First-principles data

TASK predicts that Nb2AlC MAX phase (P63/mmc) (remark: not checked against measurements) has a ballistic conductance per unit area across the (0001) plane of 0.252 ×10¹⁵ S/m², a ballistic conductance per unit area across the (101̄0) plane of 0.660 ×10¹⁵ S/m², a ballistic conductance per unit area across the (112̄0) plane of 0.671 ×10¹⁵ S/m², a ballistic conductance per unit area across the (101̄1) plane of 0.653 ×10¹⁵ S/m² and a ⟨G/A⟩ in the ballistic limit, averaged over all plane normals of 0.560 ×10¹⁵ S/m². DFT (r2SCAN) predicts that hexagonal PbTaSe₂ (P6̄m2, #187) (r2SCAN-optimized geometry) (remark: the lattice has imaginary phonons at 295 K in one or more functionals) has a ballistic conductance per unit area across the (0001) plane of 0.156 ×10¹⁵ S/m², a ballistic conductance per unit area across the (101̄0) plane of 0.448 ×10¹⁵ S/m², a ballistic conductance per unit area across the (112̄0) plane of 0.431 ×10¹⁵ S/m² and a ballistic conductance per unit area across the (101̄1) plane of 0.444 ×10¹⁵ S/m². r2SCAN + spin-orbit coupling predicts that trigonal LaAl₂Ge₂ (P3̄m1, #164) (r2SCAN-optimized geometry) has a ballistic conductance per unit area across the (0001) plane of 0.177 ×10¹⁵ S/m², a ballistic conductance per unit area across the (101̄0) plane of 0.493 ×10¹⁵ S/m², a ballistic conductance per unit area across the (112̄0) plane of 0.495 ×10¹⁵ S/m² and a ballistic conductance per unit area across the (101̄1) plane of 0.443 ×10¹⁵ S/m². DFT (r2SCAN) gives hexagonal LuAuGe (P6₃mc, #186) (r2SCAN-optimized geometry) a ballistic conductance per unit area across the (0001) plane of 0.0443 ×10¹⁵ S/m², a ballistic conductance per unit area across the (101̄0) plane of 0.0660 ×10¹⁵ S/m², a ballistic conductance per unit area across the (112̄0) plane of 0.0681 ×10¹⁵ S/m² and a ballistic conductance per unit area across the (101̄1) plane of 0.0629 ×10¹⁵ S/m². hybrid DFT (HSE06) predicts that orthorhombic NbRh (Pmma, #51) (remark: not checked against measurements; the lattice has imaginary phonons at 295 K in one or more functionals) has a ballistic conductance per unit area across the (111) plane of 0.998 ×10¹⁵ S/m² and a ⟨G/A⟩ in the ballistic limit, averaged over all plane normals of 0.890 ×10¹⁵ S/m². hybrid DFT (HSE06) gives Mg2Ir5AlB2 (P4/mbm) (r2SCAN structure) a ballistic conductance per unit area across the (001) plane of 0.559 ×10¹⁵ S/m², a ballistic conductance per unit area across the (100) plane of 0.333 ×10¹⁵ S/m², a ballistic conductance per unit area across the (110) plane of 0.325 ×10¹⁵ S/m², a ballistic conductance per unit area across the (101) plane of 0.544 ×10¹⁵ S/m² and a ballistic conductance per unit area across the (111) plane of 0.533 ×10¹⁵ S/m². DFT (r2SCAN) predicts that cubic Cd₃In (Pm3̄m, #221) (r2SCAN-optimized geometry) (remark: the lattice has imaginary phonons at 295 K in one or more functionals) has a ballistic conductance per unit area across the (001) plane of 0.882 ×10¹⁵ S/m², a ballistic conductance per unit area across the (110) plane of 0.876 ×10¹⁵ S/m² and a ballistic conductance per unit area across the (111) plane of 0.865 ×10¹⁵ S/m². DFT (r2SCAN) predicts that hexagonal SrPt₃Al₂ (P6/mmm, #191) (r2SCAN-optimized geometry) has a ballistic conductance per unit area across the (0001) plane of 0.756 ×10¹⁵ S/m², a ballistic conductance per unit area across the (101̄0) plane of 0.266 ×10¹⁵ S/m², a ballistic conductance per unit area across the (112̄0) plane of 0.281 ×10¹⁵ S/m² and a ballistic conductance per unit area across the (101̄1) plane of 0.642 ×10¹⁵ S/m². hybrid DFT (HSE06) gives BaCdGe (P63/mmc) (r2SCAN structure) (remark: its Fermi surface is small, so slight doping could change this greatly) a ballistic conductance per unit area across the (0001) plane of 0.0112 ×10¹⁵ S/m², a ballistic conductance per unit area across the (101̄0) plane of 0.0212 ×10¹⁵ S/m², a ballistic conductance per unit area across the (112̄0) plane of 0.0213 ×10¹⁵ S/m² and a ballistic conductance per unit area across the (101̄1) plane of 0.0201 ×10¹⁵ S/m². hybrid DFT (HSE06) predicts that orthorhombic Mo₃CoB₃ (Cmcm, #63) (r²SCAN geometry, a < b < c setting) has a ballistic conductance per unit area across the (001) plane of 0.477 ×10¹⁵ S/m², a ballistic conductance per unit area across the (100) plane of 0.466 ×10¹⁵ S/m², a ballistic conductance per unit area across the (010) plane of 0.332 ×10¹⁵ S/m², a ballistic conductance per unit area across the (110) plane of 0.455 ×10¹⁵ S/m², a ballistic conductance per unit area across the (101) plane of 0.468 ×10¹⁵ S/m² and a ballistic conductance per unit area across the (011) plane of 0.408 ×10¹⁵ S/m². r2SCAN + spin-orbit coupling gives trigonal BaGa₂H₂ (P3̄m1, #164) (r2SCAN-optimized geometry) (remark: its Fermi surface is small, so slight doping could change this greatly) a ballistic conductance per unit area across the (0001) plane of 0.0346 ×10¹⁵ S/m², a ballistic conductance per unit area across the (101̄0) plane of 0.0431 ×10¹⁵ S/m², a ballistic conductance per unit area across the (112̄0) plane of 0.0427 ×10¹⁵ S/m² and a ballistic conductance per unit area across the (101̄1) plane of 0.0395 ×10¹⁵ S/m². DFT-PBEsol gives cubic Zr₃Al (Pm3̄m, #221) (r2SCAN-optimized geometry) a ballistic conductance per unit area across the (001) plane of 0.511 ×10¹⁵ S/m², a ballistic conductance per unit area across the (110) plane of 0.511 ×10¹⁵ S/m² and a ballistic conductance per unit area across the (111) plane of 0.491 ×10¹⁵ S/m². LAK gives ZrGeSb (P4/nmm) (r2SCAN structure) a ballistic conductance per unit area across the (001) plane of 0.208 ×10¹⁵ S/m², a ballistic conductance per unit area across the (100) plane of 0.515 ×10¹⁵ S/m², a ballistic conductance per unit area across the (110) plane of 0.439 ×10¹⁵ S/m², a ballistic conductance per unit area across the (101) plane of 0.476 ×10¹⁵ S/m² and a ballistic conductance per unit area across the (111) plane of 0.430 ×10¹⁵ S/m². LAK gives cubic Li₂PdSb (F4̄3m, #216) (r2SCAN-optimized geometry) a ballistic conductance per unit area across the (001) plane of 0.622 ×10¹⁵ S/m², a ballistic conductance per unit area across the (110) plane of 0.631 ×10¹⁵ S/m² and a ballistic conductance per unit area across the (111) plane of 0.660 ×10¹⁵ S/m². DFT-PBEsol predicts that β-strontium disilicide (I4₁/amd, #141) (r2SCAN-optimized geometry) has a ballistic conductance per unit area across the (001) plane of 0.236 ×10¹⁵ S/m², a ballistic conductance per unit area across the (100) plane of 0.315 ×10¹⁵ S/m², a ballistic conductance per unit area across the (110) plane of 0.345 ×10¹⁵ S/m², a ballistic conductance per unit area across the (101) plane of 0.310 ×10¹⁵ S/m² and a ballistic conductance per unit area across the (111) plane of 0.343 ×10¹⁵ S/m². TASK gives tetragonal CaZn₂Al₂ (I4/mmm, #139) (remark: not checked against measurements) a ballistic conductance per unit area across the (001) plane of 0.559 ×10¹⁵ S/m², a ballistic conductance per unit area across the (100) plane of 0.625 ×10¹⁵ S/m², a ballistic conductance per unit area across the (110) plane of 0.624 ×10¹⁵ S/m², a ballistic conductance per unit area across the (101) plane of 0.648 ×10¹⁵ S/m², a ballistic conductance per unit area across the (111) plane of 0.633 ×10¹⁵ S/m² and a ⟨G/A⟩ in the ballistic limit, averaged over all plane normals of 0.627 ×10¹⁵ S/m². LAK gives TiCr2 (Fd-3m) (remark: not checked against measurements) a ballistic conductance per unit area across the (001) plane of 0.523 ×10¹⁵ S/m², a ballistic conductance per unit area across the (110) plane of 0.537 ×10¹⁵ S/m², a ballistic conductance per unit area across the (111) plane of 0.538 ×10¹⁵ S/m² and a ⟨G/A⟩ in the ballistic limit, averaged over all plane normals of 0.536 ×10¹⁵ S/m². r2SCAN + spin-orbit coupling predicts that rock-salt HfC (Fm-3m) (r2SCAN structure) has a ballistic conductance per unit area across the (001) plane of 0.236 ×10¹⁵ S/m², a ballistic conductance per unit area across the (110) plane of 0.248 ×10¹⁵ S/m² and a ballistic conductance per unit area across the (111) plane of 0.258 ×10¹⁵ S/m². LAK gives cubic ScNi₂Ga (Fm3̄m, #225) (remark: not checked against measurements) a ballistic conductance per unit area across the (001) plane of 0.743 ×10¹⁵ S/m², a ballistic conductance per unit area across the (110) plane of 0.858 ×10¹⁵ S/m², a ballistic conductance per unit area across the (111) plane of 0.932 ×10¹⁵ S/m² and a ⟨G/A⟩ in the ballistic limit, averaged over all plane normals of 0.854 ×10¹⁵ S/m². DFT (r2SCAN) gives orthorhombic HfOsSi (Ima2, #46) (geometry optimized at the r²SCAN level, axis convention c < a < b) a ballistic conductance per unit area across the (001) plane of 0.154 ×10¹⁵ S/m², a ballistic conductance per unit area across the (100) plane of 0.326 ×10¹⁵ S/m², a ballistic conductance per unit area across the (010) plane of 0.116 ×10¹⁵ S/m², a ballistic conductance per unit area across the (110) plane of 0.297 ×10¹⁵ S/m², a ballistic conductance per unit area across the (101) plane of 0.258 ×10¹⁵ S/m² and a ballistic conductance per unit area across the (011) plane of 0.154 ×10¹⁵ S/m². DFT (r2SCAN) gives hexagonal HfBeSi (P6₃/mmc, #194) (r2SCAN-optimized geometry) a ballistic conductance per unit area across the (0001) plane of 0.190 ×10¹⁵ S/m², a ballistic conductance per unit area across the (101̄0) plane of 0.183 ×10¹⁵ S/m², a ballistic conductance per unit area across the (112̄0) plane of 0.181 ×10¹⁵ S/m² and a ballistic conductance per unit area across the (101̄1) plane of 0.185 ×10¹⁵ S/m². hybrid DFT (HSE06) predicts that tetragonal BaIr₂B₂ (I4/mmm, #139) (r2SCAN-optimized geometry) has a ballistic conductance per unit area across the (001) plane of 0.169 ×10¹⁵ S/m², a ballistic conductance per unit area across the (100) plane of 0.240 ×10¹⁵ S/m², a ballistic conductance per unit area across the (110) plane of 0.266 ×10¹⁵ S/m², a ballistic conductance per unit area across the (101) plane of 0.237 ×10¹⁵ S/m² and a ballistic conductance per unit area across the (111) plane of 0.262 ×10¹⁵ S/m². LAK gives orthorhombic Ni₃Sn (Pmmn, #59) (relaxed using the r2SCAN functional, a the shortest axis and b the longest) a ballistic conductance per unit area across the (001) plane of 0.747 ×10¹⁵ S/m², a ballistic conductance per unit area across the (100) plane of 0.762 ×10¹⁵ S/m², a ballistic conductance per unit area across the (010) plane of 0.668 ×10¹⁵ S/m², a ballistic conductance per unit area across the (110) plane of 0.754 ×10¹⁵ S/m², a ballistic conductance per unit area across the (101) plane of 0.800 ×10¹⁵ S/m² and a ballistic conductance per unit area across the (011) plane of 0.696 ×10¹⁵ S/m². DFT (r2SCAN) gives orthorhombic TaRhP (Pnma, #62) (r2SCAN-optimized geometry with lattice parameters b < a < c) a ballistic conductance per unit area across the (111) plane of 0.478 ×10¹⁵ S/m².